Within r²SCAN+rVV10, a (10-11) slab of Ba2TeSe (R-3m, rhombohedral) (half a layer of Te termination above Ba) is found to have a change in distance of the outermost Te atoms from the slab midplane on relaxation of 0.01 Å. Within r²SCAN+rVV10, a (1 0 0) slab of Ba2GaSbS5 (Pnma, orthorhombic) (S termination above Sb) is found to have a change in distance of the outermost S atoms from the slab midplane on relaxation of -0.26 Å.